Compound & Case & Theory & Electron work function [eV] \\
\hline
Sb$_6$SeTe$_8$ & neutral V$_{Sb}$ defect (next to 1 Se and 5 Te) in a sheet, 30-site supercell & LAK & 4.64 \\